Calculated properties

Task: estimate the PET-MAD-S 1.6 (machine-learned potential) result for the (010) surface of BaN2 (space group C2/c) (6.5 Å film).
Answer: surface energy 0.65 J/m²

Task: estimate the PBE result for the (10-10) elemental ruthenium surface (9.4-Å-thick slab).
Answer: surface energy 3.02 J/m²

Q: What does PET-OMAD-S (machine-learned potential) give for the (10-10) hexagonal BiIn<sub>2</sub> surface (space group P6<sub>3</sub>/mmc, No. 194) (9.5-Å-thick slab)?
A: The surface energy is 0.38 J/m².

Task: estimate the WC result for the (11-20) hexagonal CuCo surface (space group P-6m2, No. 187) (7.4-Å-thick slab) (remark: doubtful: it includes the strain energy of another functional's geometry).
Answer: surface energy 2.60 J/m²

Q: What does MACE-MPA-0 (machine-learned potential) give for the (11-20) surface of CuNbO3 (space group R-3c) (7.7 Å film)?
A: The surface energy is 0.56 J/m².

Task: estimate the MACE-MPA-0 (machine-learned potential) result for the (110) monoclinic hafnium titanate surface (space group C2/m, No. 12) (10.9-Å-thick slab).
Answer: surface energy 0.57 J/m²

Task: estimate the BLYP result for the (110) tetragonal Al<sub>4</sub>W surface (space group I4/m, No. 87) (9.3-Å-thick slab) (remark: doubtful: it includes the strain energy of another functional's geometry).
Answer: surface energy 1.02 J/m²

Q: What does r²SCAN give for the (100) tetragonal TiCs<sub>2</sub>BrICl<sub>4</sub> surface (space group I4mm, No. 107) (14.8-Å-thick slab) (remark: doubtful: it includes the strain energy of another functional's geometry)?
A: The surface energy is 0.09 J/m².

Task: estimate the PBE result for the (100) tetragonal Al<sub>2</sub>Ru surface (space group I4/mmm, No. 139) (7.9-Å-thick slab).
Answer: surface energy 2.44 J/m²

Task: estimate the PBEsol result for the (110) chalcopyrite AGS surface (space group I-42d, No. 122) (8.0-Å-thick slab).
Answer: surface energy 0.42 J/m²

Q: What does PBEsol give for the (001) C49-titanium disilicide surface (8.9-Å-thick slab)?
A: The surface energy is 1.83 J/m².

Q: What does MEAM (force field) give for the (110) surface of MnFeNi2 (space group P4/mmm) (7.4 Å film)?
A: The surface energy is 1.93 J/m².

Task: estimate the PBE result for the (100) orthorhombic ZrHf<sub>3</sub>N<sub>4</sub> surface (space group Imm2, No. 44) (7.8-Å-thick slab) (remark: doubtful: it includes the strain energy of another functional's geometry).
Answer: surface energy 2.75 J/m²

Q: What does LDA give for the (101) tetragonal vanadium diantimonide surface (space group I4/mcm, No. 140) (8.4-Å-thick slab) (remark: doubtful: it includes the strain energy of another functional's geometry)?
A: The surface energy is 0.91 J/m².

Q: What does PBEsol give for the (001) orthorhombic FeCo surface (space group Imma, No. 74) (11.9-Å-thick slab)?
A: The surface energy is 2.64 J/m².

Task: estimate the PET-OMat-S (machine-learned potential) result for the (010) surface of Ni2GeSi (space group P21/m) (8.4 Å film).
Answer: surface energy 1.50 J/m²